Computed values

Task: estimate the RPBE//rev-vdW-DF2 result for SiCl2OC(CH3)(CHC(CH3)(O)) adsorbed on Ni/Si-terminated NiSi(111) (remark: the same calculation in rev-vdW-DF2 missed its lab check; the surface itself rearranges).
Answer: formation energy w.r.t. CH₄(g), H₂O(g), SiH₄(g), HCl(g) and H₂(g) 3.84 eV

Task: estimate the RPBE ΔSCF on r2SCAN+rVV10 geometries result for a C atom (in C2H6Si; bonded to 3 H and Si) of the adsorbed product of the step SiMe3* → SiMe2* + Me* (earlier: SiMe3(NMe2) dissociates at its bond to NMe2) on clean Mo(110) (coverage 0.89 per nm²) (remark: not checked against measurements; the product may have lower forms).
Answer: C 1s core-level shift vs. C bound to 3 H and Si in gas-phase DMATMS after adding the work function of the adsorbate-free surface -1.25 eV

Task: estimate the r2SCAN meta-GGA result for a lutetium vacancy in lutetium monosilicide (LuSi) (Cmcm, orthorhombic) (remark: this method missed its lab check on diffusion in compounds).
Answer: migration barrier along the a axis 2.29 eV, Q_a (E_f + E_m), stoichiometric crystal at 300 °C 4.40 eV, activation energy for migration along [010] 2.98 eV, activation energy for diffusion along b (formation + migration), stoichiometric crystal at 300 °C 5.08 eV, c-axis migration barrier 2.29 eV and activation energy for diffusion along c (formation + migration), stoichiometric crystal at 300 °C 4.40 eV

Task: estimate the HSE06 (partly with r2SCAN force constants) + T-matrix and Boltzmann transport result for a substitutional antimony impurity at the arsenic site in aluminium arsenide (AlAs) (neutral, 1e20 defects/cm³) (remark: the same calculation in r2SCAN missed its lab check).
Answer: mode-averaged phonon-defect scattering rate at ν = 0.5 THz 0.0076 ns⁻¹, mode-averaged phonon-defect scattering rate at ν = 1 THz 0.16 ns⁻¹, mode-averaged phonon-defect scattering rate at ν = 1.5 THz 1.4 ns⁻¹, mode-averaged phonon-defect scattering rate at ν = 2 THz 14 ns⁻¹, mode-averaged phonon-defect scattering rate at ν = 3 THz 47 ns⁻¹ and mode-averaged phonon-defect scattering rate at ν = 4 THz 31 ns⁻¹

Task: estimate the ωB97X-D3(BJ) result for gaseous HfBr4⁻ (doublet, anion of: hafnium tetrabromide).
Answer: Hf–Br distance (center to ligand) 2.556 angstrom, smallest Br–Hf–Br bond angle 98 degrees and widest angle at hafnium between two Hf–Br bonds 137 degrees

Task: estimate the RPBE//rev-vdW-DF2 result for SiCl₄(ads) → SiCl₃(ads) + Cl(ads) on the Ir(111) surface (remark: not checked against measurements).
Answer: reaction energy relative to isolated adsorbed species, without coadsorbate interactions -0.87 eV

Task: estimate the B2GP-PLYP-D3(BJ)//ωB97X-D3(BJ) result for the gas-phase dissociative electron attachment e⁻ + Mo(NtBu)2Cl2 → Mo(NtBu)Cl2 + NtBu⁻ (remark: not checked against measurements; the double hybrid and the other functionals disagree).
Answer: minimum energy thermochemically required for the reaction at 0 K 4.90 eV

Q: What does r2SCAN+rVV10 give for 1.9 HF/nm² adsorbed on hydroxylated monoclinic HfO₂(001) with an initial bridging-OH coverage of 7.6 nm⁻² (1.05 nm² cell)?
A: The number of cleaved back bonds in the supercell is 0.0.

Task: estimate the PBEsol + Boltzmann transport with a constant mean free path result for TiP-type hafnium monophosphide (r2SCAN structure) (remark: not checked against measurements).
Answer: relative resistivity change in a transverse magnetic field (orbital effect, averaged over three axes, B times mean free path of 100 T nm) 4.2 %, relative resistivity change in a transverse magnetic field (orbital effect, averaged over three axes, B times mean free path of 1000 T nm) 110 %, orbital magnetoresistance with field parallel to current (average of three axes, B times mean free path = 100 T nm) 2.4 % and orbital magnetoresistance with field parallel to current (average of three axes, B times mean free path = 1000 T nm) 39 %

Task: estimate the ωB97M(2)//PBE0-D3(BJ) result for the gas-phase reaction Ta(NtBu)(NMe2)3 + H2 → Ta(NtBu)H(NMe2)2 + HNMe2 (remark: not checked against measurements).
Answer: reaction enthalpy change, ΔH_rxn (298 K) 84.0 kJ/mol

Q: What does RPBE ΔSCF on r2SCAN+rVV10 geometries give for a C atom (bonded to 2 H, C and Ru; one of 2 alike) of intact adsorbed tricarbonyl(2,3-dimethylbutadiene)ruthenium on bare (100) face of TiN (coverage 0.86 per nm²) (remark: its lab check passed, but had no case like this; the hole is probably overscreened in this small cell; a charge-transfer final state, so the main line may lie higher)?
A: The C 1s binding energy (referenced to the Fermi level, calibrated to one measured line) is 284.37 eV.

Task: estimate the HSE06 on r2SCAN geometries result for substitutional Au on the Si site at the 90° Shockley partial dislocation in elemental silicon (Si) (Fd3̄m, cubic) (Burgers vector 1/6⟨112⟩, line along ⟨110⟩, glide plane (111), core structure: glide set, with the double-period reconstruction, one defect per 15.4 Å of line) (remark: not checked against measurements).
Answer: ground-state charge of the core-segregated defect with E_F at the middle of the band gap -1 e, most stable charge state in the bulk with the Fermi level at mid-gap 0.00 e, charge transition level ε(+1/0) at the dislocation core, relative to the bulk VBM 0.20 eV, charge transition level ε(0/-1) at the dislocation core, relative to the bulk VBM 0.28 eV, bulk defect level (+1/0) above E_v 0.26 eV and bulk defect level (0/-1) above E_v 0.67 eV

Q: What does DFT (PBEsol) give for interstitial carbon at the commensurate interface between C54-phase TiSi₂(001) and titanium-terminated TiN(111) (one solute atom per 1.38 nm², matched at 7:19 surface cells, rotated by 4.2°, TiN strained by -3.1% and -3.6%, with a the shortest axis and c the longest) (remark: the same calculation in r2SCAN missed its lab check; an idealized interface, with no sites tried inside the TiN; the host has moments that may be an artifact; the interface was relaxed in a higher electronic state; the conductor would break within itself first)?
A: The ΔW_sep per solute atom (Rice-Wang), solute on the TiSi₂ fracture surface, negative for embrittlement is 0.15 eV.

Task: estimate the PBEsol + Landauer transport result for interstitial O at the (211) twin boundary in θ-CuAl2 (2.71 solute atoms per nm²) (remark: the same calculation in r2SCAN missed its lab check on pure metals' clean boundaries; may include another fault beside the boundary; may not be converged).
Answer: segregation-induced change in GB specific resistance 0.086 fΩ m², AR 0.953 fΩ m², average reflection probability R 48.5 % and G/A (Landauer) 0.5084 ×10¹⁵ S/m²

Task: estimate the rev-vdW-DF2 result for single Re atom on free-standing ML 1H-TaS₂ with one empty S column (at the transition state for passing through).
Answer: atom-to-midplane distance of the sheet 0.20 angstrom, QTAIM charge of Re -0.62 e, Re magnetic moment (Hirshfeld) 0.37 μB, total magnetisation 0.31 μB, r_min(Re–Ta) 2.37 angstrom and ΔE_def(sheet) 1.03 eV

Q: What does r2SCAN+rVV10//rev-vdW-DF2 give for H2O adsorbed on Cu(111) (remark: the same calculation in rev-vdW-DF2 missed its lab check)?
A: The E_ad (negative = bound) is -0.44 eV.